formula  space group  system  functional  result
CdHg2Se3  Cc  Zn substituting for Hg (site 2 of 2), 1 in 12  HSE06 hybrid DFT  theoretical widest gap in the density of states around EF 0.469 eV; theoretical energy gap between occupied and unoccupied states 0.469 eV
(10-10) LaRhGa surface  P-62m  thickness t = 18.4 Å  HSE06 hybrid DFT  DOS within ~0.2 eV of EF 0.610 states/eV per atom